[r²SCAN on HSE06 geometries] h-boron nitride (space group P63/mmc), C_B–H_i pair, at the measured lattice, charge +1, spin 1/2, about C3v symmetry (remark: this charge is never the stable one): spin population summed over all B atoms = 0.01 electrons, spin population summed over all C atoms = 0.04 electrons, spin population summed over all H atoms = 0.16 electrons, spin population summed over all N atoms = 0.78 electrons